Simulation summary

InGaAl₂Sb₄ (P222), +3.38% [010]/[100] shear strain / r²SCAN+D3(BJ) / density of states within about 0.2 eV of the Fermi energy 0.346 states/eV per atom
MnGe (P6/mmm) / DFT (PBEsol) / density of states within about 0.2 eV of the Fermi energy 0.714 states/eV per atom / spin polarisation near the Fermi level 27.19 % / Voigt–Reuss–Hill shear modulus 91.26 GPa / modulus of elasticity (Hill average) 225.0 GPa / single-crystal elastic constant C11 258.1 GPa / single-crystal elastic constant C12 82.62 GPa
LiUFe₄As₄ (Cmmm) / optB88-vdW / density of states within about 0.2 eV of the Fermi energy 1.003 states/eV per atom / maximum site-projected spin moment 0.075 μ_B
TiTa₂Ge₂ (P4/mbm), +6.75% [001]/[100] shear strain / WC / density of states within about 0.2 eV of the Fermi energy 0.349 states/eV per atom
Co3CuAl3 (R3m) / HSE06 hybrid DFT / density of states within about 0.2 eV of the Fermi energy 0.327 states/eV per atom / spin polarisation near the Fermi level -29.04 % / maximum site-projected spin moment 2.056 μ_B
Co₃Si (P6₃/mmc), +3% [0001] uniaxial strain, lateral dimensions fixed / WC / density of states within about 0.2 eV of the Fermi energy 1.169 states/eV per atom
SnSb3 (R-3m) / DFT (PBEsol) / density of states within about 0.2 eV of the Fermi energy 0.380 states/eV per atom
GdMn₂Si₂ (I4/mmm), biaxially strained by +1.6% in the (001) plane, cell otherwise fixed / DFT (PBEsol) / density of states within about 0.2 eV of the Fermi energy 0.575 states/eV per atom / spin polarisation near the Fermi level -17.88 % / maximum site-projected spin moment 6.767 μ_B / strain energy 7.434 meV/atom / mean in-plane stress σ_∥ (positive = tensile) 4.754 GPa
LaAlO (P4/nmm), +1% (001) biaxial strain / DFT (PBEsol) / density of states within about 0.2 eV of the Fermi energy 0.547 states/eV per atom / strain energy 1.421 meV/atom / mean in-plane stress σ_∥ (positive = tensile) 1.096 GPa
FeAu₈ (I4/mmm) / rMS-RPBEl / density of states within about 0.2 eV of the Fermi energy 0.482 states/eV per atom / spin polarisation near the Fermi level -42.47 % / maximum site-projected spin moment 3.220 μ_B
TiNb5Si3 (R3) / r2SCAN meta-GGA / density of states within about 0.2 eV of the Fermi energy 0.454 states/eV per atom
MoCu₈ (I4/mmm) / HSE06 hybrid DFT / density of states within about 0.2 eV of the Fermi energy 0.349 states/eV per atom